formula; symmetry; method; absorption cross section per unit volume of a small sphere in water from 400 to 700 nm [μm²/μm³]; absorption cross section per unit volume of a small sphere in water from 700 to 1350 nm [μm²/μm³]
Ir2GeSb; Pmc21; DFT (r2SCAN); 9.5; 3.1
Pd2SrAs2; P4/nmm, No. 129; DFT (r2SCAN); 34; 5.2
Sn5Ag3Ba2; P-4m2, No. 115; DFT (r2SCAN); 15; 4.7
Co5Nb; Cmmm, No. 65; DFT (r2SCAN); 7.9; 3.0